{"compound": "Cs2Mg2Zn6As3P3", "space_group": "Fmm2", "system": "Fmm2 order with 47% unlike pairs", "method": "DFT-PBEsol", "energy relative to the C2 order with 73% unlike pairs [meV/atom]": 2.871}